{"formula": "amorphous InGaZnO4", "case": "In atom (bonded to 5 O; 3.35 Å from the defect) at interstitial H (charge -1; as a hydroxyl; nearest metals Ga at 2.4 Å, Zn at 2.7 Å, In at 2.7 Å, Ga at 2.9 Å and Ga at 3.0 Å)", "xc": "DFT (r2SCAN)", "remark": "such values missed their lab check, which had only other elements; a learned potential made the glass; metals trap two of the electrons, and in HSE06 such forms are almost never as stable as charge +1; includes a lasting rearrangement of the glass", "C_Q(¹¹⁵In) [MHz]": 236, "ηQ": 0.23}